First-principles data

rutile SnO2 in P42/mnm by r2SCAN (remark: without LO-TO splitting) → highest-frequency Γ mode without LO–TO splitting 764 cm⁻¹; vs observed: highest zone-centre phonon = 776 cm⁻¹ (rutile, single crystal, B2g, Raman)
triclinic Tl2Hg4AlCl9 in P1 by HSEsol (remark: without LO-TO splitting) → highest-frequency Γ mode without LO–TO splitting 513 cm⁻¹